DFT results

## monoclinic ZrO2, Ti_Zr–La_Zr pair, charge 0, spin 1/2, about C1 symmetry, nucleus: O with 3 Zr at 2.06 to 2.14 Å, 2.68 Å from the atom with the most spin
HSE06 results
remark: a lower, rearranged state exists; the sign means little, as η is near 1
¹⁷O quadrupole coupling constant: -0.57 MHz
EFG asymmetry parameter η: 0.92

## an intermediate of the gas-phase ligand exchange Ta(CH3O)5 + SiH2Cl2 → Ta(CH3O)4Cl + SiH2ClOCH3, singlet, with both the old and the new bonds
r²SCAN-D4//ωB97X-D3(BJ) results
remark: not checked against measurements
relative enthalpy at 298 K (vs. separated reactants): -38.5 kJ/mol

## initially bare anatase TiO2(001), after replacing 1.6 O per nm² by S, 1.28 nm² cell
HSE06//r²SCAN+rVV10 results
remark: the starting surface has a lower form
surface-modification-induced change in vacuum level relative to the electrostatic potential at the slab center: 0.73 eV

## zircon-type ZrSiO4, Y_Zr–Y_Zr pair, charge -1, spin 1/2, about Cs symmetry, nucleus: O with 1 Si at 1.62 Å, 1 Zr at 2.11 Å and 1 Y at 2.39 Å, 2.85 Å from the atom with the most spin, mean of 2 alike
DD-PBE0 on HSE06 geometries results
isotropic ¹⁷O hyperfine constant A_iso: -2.79 MHz
axial component of the ¹⁷O hyperfine tensor, (A∥ − A_iso)/2: -3.94 MHz
¹⁷O quadrupole coupling constant: -3.23 MHz
net unpaired spin inside the atomic Voronoi polyhedron: 0.020 electrons

## gas-phase dissociation LaCp2H⁻ → LaCp2⁻ + H
ωB97M-V//ωB97X-D3(BJ) results
remark: not checked against measurements; a ground state's spin is unsure; spin-contaminated
E_diss at 0 K: 3.02 eV

## amorphous In-Ga-Zn oxide (In:Ga:Zn = 5:1:6), O atom (bonded to 1 In, 1 Ga and 1 Zn; 2.97 Å from the defect) at an O vacancy with one H 2.1 Å away (charge -1; as H on metal; the missing O was bonded to 2 In and 2 Zn; the metals nearest to the vacant site are In at 1.4 Å, Zn at 2.2 Å, Zn at 2.6 Å, Zn at 2.7 Å and In at 2.7 Å)
r2SCAN results
remark: not checked against measurements; a learned potential made the glass; the structure isn't a minimum in HSE06; it may ionize in a larger cell; metals trap two of the electrons, and in HSE06 such forms are almost never as stable as charge +1; without the cell's charged background, about 0.2 eV higher per unit of positive charge; with the core hole its sign may differ
initial-state O 1s binding energy relative to the average for oxygen in the defect-free film: 0.39 eV
ΔEB(O 1s, initial state) with respect to the same site in the defect-free cell: -0.05 eV

## atomic F adsorbed on Ru/Si-terminated CsCl-type RuSi(110) precovered with 15.4 F per nm², 0.97 nm² cell
optB88-vdW//rev-vdW-DF2 results
remark: the same calculation in rev-vdW-DF2 missed its lab check on clean surfaces; the surface itself rearranges; the layer rearranges into a lower form than its reference; an adsorbed state may be short-lived; the layer has a lower arrangement that the search missed; the search may have missed a lower arrangement of the layer; may include a further rebuilding of the surface; the layer is metastable
ΔE_ads (negative for stable adsorption): -3.98 eV

## pristine Nb(110), ordered monolayer of the phosphonic acid C4H11O3P (R-PO(OH)2 → RPO3H* + ½ H2, R = butyl)
rev-vdW-DF2 results
remark: this kind of calculation missed its lab check
coverage Γ of lowest E per molecule (tested at 3.72, 4.34 and 5.21): 3.72 molecules/nm²

## fluorine substituting for oxygen in amorphous gallium zinc oxide with Ga:Zn = 1:2, in place of an O atom that had two Ga neighbors at 1.86 and 1.88 Å and one Zn neighbor at 1.96 Å
HSE06 results
remark: a learned potential made the glass; not checked against measurements; one site in one model
reaction energy for filling the oxygen vacancy with ½F2 (charge state 0 → +1, Fermi level at the CBM, negative if favorable): -4.24 eV
reaction energy for filling the oxygen vacancy with ½F2 (charge state +2 → +1, Fermi level at the CBM, negative if favorable): -5.30 eV

## wurtzite ZnO, N_O–Cu_Zn pair, charge -1, C3v symmetry, local vibrational mode: the 2nd highest of 2, degenerate
HSE06 at r²SCAN's lattice results
remark: its lab check passed, but had no case like this; may lie within the host's longitudinal optical band
harmonic wavenumber: 643 cm-1

## pristine Mo(110), ordered monolayer of the carboxylic acid C12H25NO2 (R-COOH → RCOO* + ½ H2, R = 11-aminoundecyl)
r²SCAN+rVV10 on rev-vdW-DF2 geometries results
remark: not checked against measurements; a small difference, which magnifies errors; at one density or more, a carboxylate has bent over, and binds through its carbon too
incremental reaction energy per added molecule (3.58 → 4.09 nm⁻², negative if exothermic): -2.7 eV
incremental reaction energy per added molecule (4.09 → 4.77 nm⁻², negative if exothermic): -3.7 eV

## surface reaction MoBr4(ads) + SiH3(ads) → MoBr3(ads) + SiH3Br(ads) on Si-terminated Mo5Si3(110)
harmonic transition-state theory on rev-vdW-DF2 results
remark: this method missed its lab check on barriers; close to its periodic image, so may depend on the cell's size
log10 of the forward rate constant in s⁻¹ at 200 °C, per site at unit coverages: 0.0
log10 of the forward rate constant in s⁻¹ at 300 °C, per site at unit coverages: 2.2
log10 of the forward rate constant in s⁻¹ at 400 °C, per site at unit coverages: 3.7
log10 of the reverse rate coefficient in s⁻¹ per surface site at 300 °C, for unit coverages of the reacting species: -7.9

## a Ga vacancy near the interface of pseudomorphic Al0.25Ga0.75N on GaN(0001), 6.2 Å into the GaN from interface 1, the Ga face, (0001), of GaN against Al0.25Ga0.75N, at a site bonded to 4 N
HSE06 results
remark: one site in one model; a broken-symmetry spin state; this method missed its lab check
effective correlation energy U_eff at charge state 0: 0.67 eV

## bare Cu(111), reaction Pt(MeCp)Me3 → Pt(MeCp)Me2* + Me* (dissociative adsorption), 0.88 nm² cell
rev-vdW-DF2//r²SCAN+rVV10 results
remark: r2SCAN+rVV10 missed its lab check on barriers; a higher saddle may lie on the way; crowded by its periodic images
Ea from the adsorbed state: 0.14 eV
apparent barrier referenced to separated reactants: -0.20 eV
effective energy barrier (largest climb from any state to any later state on the path): 0.14 eV

## CH2N* → HCN* + H* over the clean Al-terminated D023-ZrAl3(110) surface
harmonic transition-state theory on optB88-vdW//rev-vdW-DF2 results
remark: the same calculation in rev-vdW-DF2 missed its lab check on barriers
log10 k_fwd (s⁻¹) at 200 °C: 1.2
log10 k_fwd (s⁻¹) at 300 °C: 3.2
log10 k_fwd (s⁻¹) at 400 °C: 4.7
log10 of the reverse rate coefficient in s⁻¹ per surface site at 300 °C, for unit coverages of the reacting species: 7.6

## BP (F-43m) at 3.12% Mg occupancy of the B site (1.3×10²¹ Mg atoms per cm³), regularly spaced neutral dopants, constrained to the pristine r2SCAN cell, no SO coupling
r2SCAN results
remark: not checked against measurements; its carriers are neither clearly free nor bound
EC(doped) − EC(undoped) with the host cores aligned: 0.086 eV
fraction of spectral weight preserved at the conduction band edge: 93 %
Mg share of the CB edge: 0.8 %

## reaction Ru(acac)2(CO)2(g) + Al(CH3)3(g) → RuAl(s) + 9/4 CHCCCH(g) + 6 CO(g) + 37/4 H2(g), acac: acetylacetonate
optB88-vdW//rev-vdW-DF2 results
remark: this method missed its lab check, putting depositions too far uphill
ΔE_elec of reaction: 18.49 eV
reaction free energy at 200 °C with each gas at 1 bar: 5.96 eV
reaction free energy at 300 °C with each gas at 1 bar: 3.84 eV
reaction free energy at 400 °C with each gas at 1 bar: 1.71 eV

## InSb (F-43m) with S on 3.12% of the Sb sites (4.5×10²⁰ cm⁻³), periodic array of neutral dopants, at the undoped r2SCAN+rVV10 lattice
r2SCAN results
remark: the same calculation in HSE06 missed its lab check
spin-orbit-induced relative change in m*_opt of the undoped host at equivalent rigid-band electron doping: -1 %

## Y,Mo-codoped polar orthorhombic HfO2 (Pca2₁) with 12.5% Y and 6.25% Mo on the cation sites, zero stress, one Hf26Y4Mo2O64 special quasirandom structure (SQS)
PBEsol results
remark: not checked against measurements
a: 5.269 Å
lattice constant b: 5.053 Å
lattice constant c: 5.073 Å

## rutile GeO2 in P42/mnm, #136, V_O–Sb_Ge pair, charge +1, atom: Ge with 5 O at 1.80 to 1.90 Å, 2.1 Å from the defect
PBEsol ΔSCF on r²SCAN geometries results
remark: such values missed their lab check
Ge 2p core-level shift relative to the perfect crystal: 0.32 eV

## interstitial O in a stack of amorphous HfO2 and amorphous SiO2 between TiN(001) electrodes with 1.7 more O per nm², 4.2 Å from the electrode's outer plane at interface 1 (with the amorphous HfO2), in the amorphous HfO2, 8.6×10¹³ per cm²
r2SCAN results
remark: one site in one model; the defect moves or rebonds away from this site; includes a wider rearrangement of the stack; only one void was searched; not checked against measurements
defect formation energy at the electrode Fermi level, referenced to O2 molecules: -4.08 eV

## 2H-MoTe2 (P63/mmc) substitutionally doped with ruthenium to 5.4×10²⁰ cm⁻³ (4.17% of the molybdenum sites), bulk layered, fixed cell of the undoped crystal (r2SCAN+rVV10), periodic neutral dopants, C2v site, SOC excluded
TASK on r²SCAN+rVV10 geometries results
remark: not checked against measurements; another form is close in energy, and other methods may prefer it
shift on doping of the fourth-lowest level into which the conduction band edge splits: 0.129 eV
spectral weight fraction of the fourth-lowest component of the split conduction band edge: 22 %

## diamond cubic Si in Fd-3m, Zn on Si's site next to interstitial Cu, net spin 1 μB at charge 0 and 0 μB at charge -1
HISS results
remark: such barriers missed their lab check, and real ones can be far lower
classical barrier to electron trapping by the defect in charge state 0, from configuration-coordinate curves: 1.24 eV
Marcus barrier height for electron trapping at the defect with charge 0: 0.95 eV
Marcus barrier for valence-band hole capture by the -1 charge state: 0.20 eV

## Mo interstitial in a-Na2Si2O5, q = +1, midgap Fermi level, mean over the most stable site in each supercell
HSE06 on r²SCAN geometries results
remark: not checked against measurements; a learned potential made the glass
dissolution energy with respect to a free Mo atom: -2.78 eV